the reaction Ir(CH2CHCH2)3* → Ir(CH2CHCH2)2* + CH2CHCH2* on Ir(111) precovered with 3.7 NH per nm², 1.61 nm² cell by harmonic transition-state theory on optB88-vdW//rev-vdW-DF2 (remark: the same calculation in rev-vdW-DF2 missed its lab check on clean surfaces' barriers; counts from the reactant's rearranged layer; the top may be too high, as its layer is in a higher form than the reactant's; the search may have missed a lower arrangement of the layer; any barrier to entering the layer is left out; DFT didn't follow the whole path; the saddle is mainly another motion than the bond's breaking; may be too fast, as any rise to the separated fragments isn't counted) => log10(reaction probability per collision from the gas) at 300 °C, site blocking by the layer ignored -4.6